r2SCAN+rVV10 run on monoclinic ordered Hf0.5Zr0.5S2 (space group P2/m, #10), -3% [010] uniaxial strain finished: calculated energy gap = 0.97 eV
HSE06 run on rhombohedral InRhTe2 (space group R-3m, #166), in the AuRhTe2 lattice finished: calculated energy gap = 0.00 eV